Computed values

[r2SCAN] MnCu4Au (space group F-43m): modulus of the Mn atomic spin moment with SO coupling = 4.22 μ_B
[r2SCAN+rVV10] hexagonal FrCeS2 (space group P63/mmc): modulus of the Ce atomic spin moment with SO coupling = 0.98 μ_B, total spin moment M_spin with spin–orbit coupling (SOC) = 0.99 μB per formula unit
[r2SCAN+U] double perovskite Ba2NiOsO6: modulus of the Ni atomic spin moment with SO coupling = 1.75 μ_B, modulus of the Os atomic spin moment with SO coupling = 0.87 μ_B, total spin moment M_spin with spin–orbit coupling (SOC) = 3.91 μB per formula unit
[r2SCAN] monoclinic La2WCrC3 (space group Cm): modulus of the Cr atomic spin moment with SO coupling = 1.62 μ_B
[r2SCAN] tetragonal AcAl2AmO6 (space group P42/ncm): modulus of the Am atomic spin moment with SO coupling = 5.43 μ_B, total spin moment M_spin with spin–orbit coupling (SOC) = 5.84 μB per formula unit
[r2SCAN+U] monoclinic CoAmO3 (space group C2/m): modulus of the Am atomic spin moment with SO coupling = 5.27 μ_B, total spin moment M_spin with spin–orbit coupling (SOC) = 5.83 μB per formula unit
[r2SCAN] trigonal Li2PuN2 (space group P-3m1): modulus of the Pu atomic spin moment with SO coupling = 3.54 μ_B, total spin moment M_spin with spin–orbit coupling (SOC) = 3.85 μB per formula unit
[r2SCAN] orthorhombic HfZr2FeRh2Al3 (space group Amm2): modulus of the Fe atomic spin moment with SO coupling = 1.99 μ_B
[r2SCAN+rVV10] orthorhombic BaZnMnTe3 (space group Cmcm): modulus of the Mn atomic spin moment with SO coupling = 4.52 μ_B
[r2SCAN] Fe4IrGa (space group P4/mmm): modulus of the Ir atomic spin moment with SO coupling = 0.83 μ_B, total spin moment M_spin with spin–orbit coupling (SOC) = 11.55 μB per formula unit
[r2SCAN] monoclinic Ni8Pt2Sb (space group C2/m): modulus of the Pt atomic spin moment with SO coupling = 0.29 μ_B, total spin moment M_spin with spin–orbit coupling (SOC) = 4.59 μB per formula unit
[r2SCAN] trigonal Fr3KHg2F9 (space group P-3m1): modulus of the Hg atomic spin moment with SO coupling = 0.16 μ_B, total spin moment M_spin with spin–orbit coupling (SOC) = 0.97 μB per formula unit
[r2SCAN] orthorhombic MnRh4Ir (space group Cmmm): modulus of the Mn atomic spin moment with SO coupling = 3.55 μ_B, modulus of the Ir atomic spin moment with SO coupling = 0.17 μ_B, total spin moment M_spin with spin–orbit coupling (SOC) = 2.13 μB per formula unit
[r2SCAN] Am2Hf2O7 pyrochlore: modulus of the Am atomic spin moment with SO coupling = 5.24 μ_B, total spin moment M_spin with spin–orbit coupling (SOC) = 11.70 μB per formula unit
[r2SCAN+U] trigonal SrNpZrO6 (space group P-31c): modulus of the Np atomic spin moment with SO coupling = 0.96 μ_B, total spin moment M_spin with spin–orbit coupling (SOC) = 0.94 μB per formula unit
[r2SCAN] tetragonal Cs2AmO4 (space group I4/mmm): modulus of the Am atomic spin moment with SO coupling = 2.70 μ_B
[r2SCAN+U] tetragonal Fr2PuO4 (space group I4/mmm): modulus of the Pu atomic spin moment with SO coupling = 1.69 μ_B
[r2SCAN+U] monoclinic Pu2O5 (space group C2/c): modulus of the O atomic spin moment with SO coupling = 0.11 μ_B
[r2SCAN] monoclinic Gd(IO3)3 (space group P21/c): modulus of the Gd atomic spin moment with SO coupling = 6.84 μ_B, total spin moment M_spin with spin–orbit coupling (SOC) = 6.97 μB per formula unit
[r2SCAN] RbBa2IrO4 (space group I4/mmm): modulus of the Ir atomic spin moment with SO coupling = 0.80 μ_B
[r2SCAN+rVV10] monoclinic Na3Bi2CrSe6 (space group C2/m): modulus of the Cr atomic spin moment with SO coupling = 2.97 μ_B, total spin moment M_spin with spin–orbit coupling (SOC) = 2.99 μB per formula unit
[r2SCAN+U] rhombohedral BiNiSc2O6 (space group R3): modulus of the Ni atomic spin moment with SO coupling = 1.69 μ_B
[r2SCAN+U+rVV10] tetragonal MnFeI4 (space group P-42c): modulus of the Mn atomic spin moment with SO coupling = 4.50 μ_B, modulus of the Fe atomic spin moment with SO coupling = 3.57 μ_B, total spin moment M_spin with spin–orbit coupling (SOC) = 1.00 μB per formula unit
[r2SCAN] YbPd(CO3)2 (space group P-1): modulus of the Yb atomic spin moment with SO coupling = 0.44 μ_B, modulus of the Pd atomic spin moment with SO coupling = 0.02 μ_B, total spin moment M_spin with spin–orbit coupling (SOC) = 0.48 μB per formula unit
[r2SCAN] orthorhombic MoNi5Pt6 (space group Cmmm): modulus of the Mo atomic spin moment with SO coupling = 0.17 μ_B, modulus of the Pt atomic spin moment with SO coupling = 0.17 μ_B, total spin moment M_spin with spin–orbit coupling (SOC) = 3.99 μB per formula unit
[r2SCAN] hexagonal HfTi6Sn6 (space group P6/mmm): modulus of the Ti atomic spin moment with SO coupling = 0.71 μ_B
[r2SCAN] trigonal Ni2Pt3Ag (space group P-3m1): modulus of the Ni atomic spin moment with SO coupling = 1.04 μ_B, modulus of the Pt atomic spin moment with SO coupling = 0.18 μ_B, total spin moment M_spin with spin–orbit coupling (SOC) = 2.43 μB per formula unit
[r2SCAN] orthorhombic VPt3 (space group Pmmn): modulus of the V atomic spin moment with SO coupling = 0.96 μ_B
[r2SCAN] orthorhombic RaCrN2 (space group Cmce): modulus of the Cr atomic spin moment with SO coupling = 1.06 μ_B
[r2SCAN+U] orthorhombic Sr2NpO4 (space group Pbam): modulus of the Np atomic spin moment with SO coupling = 2.45 μ_B, total spin moment M_spin with spin–orbit coupling (SOC) = 2.87 μB per formula unit
[r2SCAN+U] triclinic CaLaMnSnO6 (space group P1): modulus of the Mn atomic spin moment with SO coupling = 3.35 μ_B, total spin moment M_spin with spin–orbit coupling (SOC) = 4.00 μB per formula unit
[r2SCAN+rVV10] rhombohedral Na3YbCl6 (space group R3): modulus of the Yb atomic spin moment with SO coupling = 0.81 μ_B